Calculated properties

Within r2SCAN meta-GGA, a neutral Ar interstitial in ordered In<sub>0.5</sub>Al<sub>0.5</sub>P in P-4m2, tetragonal (32 atoms/cell) is found to have a maximum change in position of a host atom of 0.183 Å.

Within WC, Y<sub>3</sub>PtZn<sub>2</sub> in P-3m1, trigonal is found to have a density of electronic states g(E) within roughly 0.4 eV on either side of the Fermi level of 0.629 states/eV per atom.

A 2D sheet of CrSeI in Pmmn, orthorhombic (1 monolayer) was studied in rVV10, where its electron effective mass equals 0.49 m0.

A (110)-oriented surface of BaCuMnSe<sub>3</sub> in Cmcm, orthorhombic (thickness t = 7.6 Å) was studied in optB88-vdW, where its density of electronic states g(E) within roughly 0.2 eV on either side of the Fermi level equals 0.371 states/eV per atom, its DOS spin polarization near E<sub>F</sub> equals 93.95 % and its maximum site-projected spin moment equals 3.946 μB.